First-principles data

AgBrCl (space group P21/m, monoclinic), +2% uniaxial strain parallel to [010]
functional: rVV10
remark: without LO-TO splitting
highest phonon wavenumber at q = 0 (without LO–TO splitting): 219 cm⁻¹

S4Si3SnTe4 (space group P1, triclinic)
functional: r2SCAN+rVV10
average volume per atom: 30.3 Å³ per atom

Be4Se5Zn (space group R3m, rhombohedral)
functional: r2SCAN
electron effective mass m*: 0.36 mₑ

TiTe (space group Pnma)
functional: optB86b-vdW
density of states within about 0.4 eV of the Fermi energy: 0.769 states/eV per atom